formula  space group  functional  result
Cs₃HoEr₂S₆  C2/m  r2SCAN+rVV10  mean Bader charge on cesium atoms 0.78 e; mean Bader charge on holmium atoms 1.98 e; mean Bader charge on erbium atoms 1.98 e; mean Bader charge on sulfur atoms -1.38 e
Sr₂BiAlSe₅  Cmc2₁  r2SCAN+rVV10  Pugh ratio (K/G) 1.91; longitudinal wave speed cL 3.74 km s⁻¹; shear wave velocity 2.08 km s⁻¹; Debye-averaged speed of sound 2.31 km s⁻¹; T_Debye 229 K; lower limit of lattice thermal conductivity 0.48 W/m·K
K₃AgH₄  Imm2  r2SCAN  ΔE(VB1–VB2) 0.00 eV
BaAuIn₂Sn  I4mm  r2SCAN  reflectance at 450 nm 61 %; reflectance at 550 nm 56 %; reflectance at 633 nm 61 %; reflectance at 650 nm 61 %
Mg2In7  P-31m  r2SCAN  ρ × λ (worst axis) 12.3 ×10⁻¹⁶ Ω m²
CaBi₂MnO₆  R3  r2SCAN+U  computed energy gap 1.98 eV
Rb₂SiCl₅F  I4mm  r2SCAN+rVV10  electron effective mass for density of states calculations 0.60 m0; NC (300 K) 1.2e+19 per cm³; energy separation to the next conduction band 2.21 eV; mh 1.8 m0; hole density-of-states effective mass 3.3 m0; VB effective density of states at 300 K 1.5e+20 per cm³
KCaCrBr₆  P3̄1c  r2SCAN + SOC  Cr orbital magnetic moment (spin quantization axis along c) 0.012 Bohr magnetons; Br orbital magnetic moment (spin quantization axis along c) 0.002 Bohr magnetons; orbital moment μL of Cr with magnetisation parallel to [1 1̄ 0] 0.014 Bohr magnetons; orbital moment μL of Br with magnetisation parallel to [1 1̄ 0] 0.002 Bohr magnetons
CuSnF₆  P1̄  r2SCAN shifted to the HSE06 gap  zero-frequency electronic refractive index 1.47; electronic part of the relative permittivity (εel) 2.15; refractive index at a wavelength of 589 nm 1.48; long-wavelength birefringence 0.024; birefringence at a wavelength of 589 nm 0.026; Abbe number (νd) 72
UMoO5  C2/c  r2SCAN+U shifted to the HSE06 gap  computed absorption onset relative to the band gap 0.07 eV; direct absorption onset at α = 10 μm⁻¹ 0.85 eV; ideal solar cell efficiency for a 0.5 μm thick absorber with direct absorption only 21.3 %
La5ZnSn3  P63/mcm  r2SCAN  formation energy -0.76 eV atom⁻¹
Y6GeSe5  C2/m  r2SCAN  perceptual lightness L* 49; color coordinate a* -10; CIELAB b* (+ yellow, − blue) -10; chroma (C*ab) 15
La₃TiIn₁₂  P4/mmm  r2SCAN  n(In 5s) per atom summed over filled states 1.1; indium 5s band centre (filled states only, Fermi level at zero) -5.22 eV; n(In 5p) per atom summed over filled states 1.9; indium 5p band centre (filled states only, Fermi level at zero) -2.80 eV
CsHgRuCl₆  P312  r2SCAN+rVV10  volume 31.9 Å³/atom
YAuSi  Immm  r2SCAN  D(EF) with spin-orbit interaction 0.39 per eV per atom
PrAsS  Pnma  r2SCAN  electric field gradient Vzz at As -31.0 ×10²¹ V/m²; As quadrupolar asymmetry parameter ηQ 0.25; size of the As NMR quadrupolar coupling CQ 233 MHz; highest nuclear quadrupole resonance frequency of arsenic 118 MHz; electric field gradient Vzz at S -2.40 ×10²¹ V/m²; S quadrupolar asymmetry parameter ηQ 0.29